PBE+D3(BJ) gives trigonal Ga$_{2}$SSe (P3m1) (uniaxial [1-100] strain of -1%) an average Poisson strain of 0.244 %.

DFT-LDA gives trigonal Te (P3121) a bulk modulus B of 41 GPa. Experimentally, Te (P3121) has a bulk modulus of 23 GPa (298 K, isothermal).